RhAl (space group Pm3̄m), glide on (110) with slip vector 1/2[11̄1], stretched by 3% perpendicular to the plane, with the work term for that constant stress included
functional: LDA on r2SCAN geometries
remark: not checked against measurements
γ-surface energy at the full slip vector, atoms relaxed only perpendicular to the slip plane: 987 mJ/m²

RuSi (space group Pm3̄m), glide on (110) with slip vector 1/2[11̄1]
functional: PBEsol on r2SCAN geometries
remark: not checked against measurements
γ-surface energy at the full slip vector, atoms relaxed only perpendicular to the slip plane: 1527 mJ/m²

Pt (space group Fm3̄m), glide on (111) with slip vector 1/6[112̄], stretched by 3% perpendicular to the plane, with the work term for that constant stress included
functional: LDA on r2SCAN geometries
remark: not checked against measurements
γ-surface energy at the full slip vector, atoms relaxed only perpendicular to the slip plane: 266 mJ/m²

Ni3Si (space group Pm-3m), slip by 1/6[11-2] on (111), between atomic planes 2.00 Å apart
functional: LDA on r2SCAN geometries
remark: not checked against measurements
γ-surface energy at the full slip vector, atoms relaxed only perpendicular to the slip plane: 727 mJ/m²

IrAl (space group Pm-3m), slip by 1/2[1-11] on (110), under 3% tensile strain along the plane's normal, counting the work against that constant stress
functional: PBEsol on r2SCAN geometries
remark: not checked against measurements
γ-surface energy at the full slip vector, atoms relaxed only perpendicular to the slip plane: 950 mJ/m²

Pt₃Ti (space group Pm3̄m), glide on (111) with slip vector 1/6[112̄], glide plane in the 2.26 Å interlayer gap
functional: PBEsol on r2SCAN geometries
remark: not checked against measurements
γ-surface energy at the full slip vector, atoms relaxed only perpendicular to the slip plane: 593 mJ/m²